DFT results

We ran r²SCAN+SOC on the (0001) surface of RuRh3 (P63/mmc) (6.5 Å film) and found that its surface energy is 2.4 J/m².

We ran r²SCAN+rVV10 on a (10-10) slab of AgSc₆Te₂ (P-62m) (film 20.2 angstroms in thickness) and found that its surface energy is 1.1 J/m².

We ran r²SCAN+SOC on a (010) slab of C₂Ge₅Si₃ (Imm2) (film 3.6 angstroms in thickness) (remark: doubtful: it includes the strain energy of another functional's geometry) and found that its surface energy is 0.9 J/m².

We ran N12 on a (11-20) slab of Al₂Co₃Cu₂ (R3m) (film 5.2 angstroms in thickness) (remark: doubtful: it includes the strain energy of another functional's geometry) and found that its surface energy is 1.8 J/m².

We ran PBEsol on a (11-20) slab of Ru₃Sb₂Ti₂ (R3m) (film 10.9 angstroms in thickness) and found that its surface energy is 1.9 J/m².

We ran AM05 on the (100) surface of CoNi (Pnma) (8.5 Å film) (remark: doubtful: it includes the strain energy of another functional's geometry) and found that its surface energy is 2.9 J/m².

When a (110) slab of Pd₄Pt₅Rh (P4/mmm) (film 7.8 angstroms in thickness) is calculated with r²SCAN+SOC (remark: doubtful: it includes the strain energy of another functional's geometry), the surface energy is 2.0 J/m².

When the (100) surface of AuAsO3 (C2/m) (9.7 Å film) is calculated with PBEsol, the surface energy is 0.6 J/m².

We ran PBEsol on a (11-20) slab of CuF₆MgNa (P312) (film 7.7 angstroms in thickness) and found that its surface energy is 0.6 J/m².

We ran r2SCAN on a (001) slab of α-Np (film 8.3 angstroms in thickness) and found that its surface energy is 2.5 J/m².

We ran PBEsol on the (100) surface of U2Pt2In (P42/mnm) (3.7 Å film) and found that its surface energy is 1.8 J/m².

We ran LDA on a (100) slab of AlNiTi₂ (I4/mmm) (film 4.1 angstroms in thickness) (remark: doubtful: it includes the strain energy of another functional's geometry) and found that its surface energy is 2.0 J/m².

We ran PET-OMat-S (machine-learned potential) on the (100) surface of Zn2InAl2 (I4/mmm) (7.9 Å film) and found that its surface energy is 0.7 J/m².

When the (110) surface of C49 TiSi2 (Cmcm) (10.2 Å film) is calculated with r2SCAN, the surface energy is 2.0 J/m².

We ran HSE06 on a (110) slab of CuTa₅W₄ (P4/mmm) (film 9.1 angstroms in thickness) (remark: doubtful: it includes the strain energy of another functional's geometry) and found that its surface energy is 3.0 J/m².

We ran r2SCAN on a (100) slab of Au₂InZn₂ (P4/mbm) (film 7.8 angstroms in thickness) and found that its surface energy is 0.7 J/m².